Computed values

gas-phase CoCl2···Zn(C2H5)2 adduct formed prior to ligand exchange to Co(C2H5)Cl and Zn(C2H5)Cl, spin quartet | ωB97X-D3(BJ) | distance between the Zn and Cl atoms that become bonded in the reaction 2.76 Å | MBO of the Zn–Cl bond that forms in the reaction 0.19